crystal  symmetry  functional  remark  enthalpy of formation [eV per atom]
InCrAg2O4  No. 12  N12  not the ground state; doubtful: it includes the strain energy of another functional's geometry  -1.1
Pb3SnCGe3  No. 156  PBEsol  -  0.7
Sn2S3Se  No. 12  r²SCAN+rVV10  -  -0.6
Mg2CaNAs  No. 123  PBEsol  -  -0.9
PbPtAl2Sr  No. 107  HSE06  -  -0.7
Pb2CdMgN4  No. 82  SevenNet-l3i5 (machine-learned potential)  -  0.4
Zr3HfSb2  No. 1  MACE-MPA-0 (machine-learned potential)  -  -0.6
Cu2Ge2STe3  No. 160  r2SCAN  -  0.0